Compound	Space group	System	Theory	Result
delafossite CoPdO2	R-3m	substitutional Re impurity at the Co site, 1 in 7	LDA	density of electronic states g(E) within roughly 0.4 eV on either side of the Fermi level 0.520 states/eV per atom; spin polarization around the Fermi energy 3.12 %; net μ_spin per cell 1.756 μB; maximum spin magnetic moment on a single atom 1.219 μB
Mo4Ta3Ti	P4/mmm	substitutional Nb impurity at the Ta site (site 2 of 3), 1 in 12	HSE	density of electronic states g(E) within roughly 0.4 eV on either side of the Fermi level 0.851 states/eV per atom